First-principles data

When Cu2MgSc2 (space group P4/mbm) is calculated with r2SCAN meta-GGA, the field gradient Vzz (Sc) is 1.76 ×10²¹ V/m², the field gradient's asymmetry (Sc) is 0.77, the quadrupole coupling size (Sc) is 9.37 MHz, the highest NQR line (Sc) is 1.88 MHz, the field gradient Vzz (Mg) is 1.80 ×10²¹ V/m² and the field gradient's asymmetry (Mg) is 0.00.
We ran r2SCAN meta-GGA on VTi4H10 (space group I4/m) and found that its unscreened plasma energy of free electrons is 2.72 eV, its least unscreened plasma energy over polarisations is 2.62 eV, its lowest plasmon is 12.57 eV, its plasmonic quality −ε1/ε2 at 633 nm is 0.20, its sunlight absorbed by an opaque piece is 44 % and its daylight through a 10 nm film is 29 %.
We ran r2SCAN+U on SrFe4Cm3O12 (space group Pm) and found that its nearest neighbours (Fe–O) is 1.96 Å, its nearest neighbours (Cm–O) is 2.36 Å and its nearest neighbours (Sr–O) is 2.45 Å.
We ran r2SCAN+rVV10 on UPb2Tl3Se6 (space group C2/m) and found that its mean electron mass is 5.60 electron masses.